Simulation summary

## strontianite (SrCO3) (Pnma)
diffusion Monte Carlo on cohesion (with LDA's fixed nodes, against r2SCAN) results
change in cohesive energy on going from DFT to diffusion QMC: -0.02 eV atom⁻¹

## AcFeO3 (Pm-3m)
UppASD on a fit to orders in HSE06 results
Néel temperature TN adopted in atomistic spin dynamics (ASD): 962 K
frequency of the highest-energy spin-wave excitations at room temperature: 22.4 THz
spectral width of the highest-frequency magnon peak at room temperature: 1.3 THz

## CoGeMn2 (Imm2)
DFT-r2SCAN results
mass per unit volume: 7.63 g/cm³
E_hull (compound itself excluded from the hull): 92 meV per atom
E_coh: 3.89 eV atom⁻¹
density of states at the Fermi level: 0.56 per eV per atom

## β-BaO7Si2V
r2SCAN+U results
mass per unit volume: 4.14 g/cm³
E_hull (compound itself excluded from the hull): 10 meV per atom
observed: BaO7Si2V (suzukiite, Ama2): density 4.03 g/cm³ (from X-ray cell; natural, contains about 3.2% SrO)